Fe2P-type Pd2Ge
functional: AM05
unit cell dimension a: 6.738 Å
unit cell dimension c: 3.343 Å
experiment: a = 6.67 Å (C22)

BiTaO4 [Pnna]
functional: DFT (PBEsol)
ion-clamped dielectric constant: 5.98

scheelite-type EuWO4
functional: HSE06 hybrid DFT
low-frequency dielectric constant: 9.5
experiment: static permittivity = 7.3 (scheelite type, at 450 kHz)

orthorhombic CsPbBr3
functional: DFT (PBEsol)
calculated min. direct gap: 1.85 eV